Calculated properties

monoclinic hafnium oxide, Hf vacancy adjacent to a Ti substitutional on Hf | r2SCAN (remark: Ti_Hf–v_Hf(-4) may not be converged; Ti_Hf–v_Hf can rearrange into a lower defect; v_Hf(-4) may not be converged) | complex binding energy (positive = bound) for Ti_Hf^0 + V_Hf^4- ⇌ (Ti_Hf-V_Hf)^4-: 0.58 eV